r2SCAN+rVV10 gives the etch step (*O)2SiF2 + CF3(g) → (*O)SiF2• + *OCF3 (CF3• breaking the Si-O back bond, from the O side; once the site has reacted with 1 HF) on a-SiO₂ surface, F surface density 4.1 nm⁻² (at a site where one Si atom starts bonded to F at 1.56, F at 1.57, O at 1.60, O at 1.60 Å, 1.45 nm² cell) (remark: not checked against measurements; a structure isn't fully relaxed; one patch of a glass that a learned potential made; one site of one small amorphous model; the surface is metastable, as it has a lower form) an adsorption energy of the reactant in the initial state, negative when bound of -0.35 eV and a reaction energy ΔE_r from the isolated reactants to the product of 0.97 eV.
RPBE//r2SCAN+rVV10 gives the ligand transfer F* + AlCl(CH3)2 → Cl* + AlF(CH3)2, which hands Cl to a top Al atom (originally bonded to 5 F; already with 2 Cl in place of as many F) on α-AlF₃(011̄2), 5c site (1.92 nm² cell) (remark: not checked against measurements) an adsorption energy of the reactant in the initial state, negative when bound of -0.95 eV.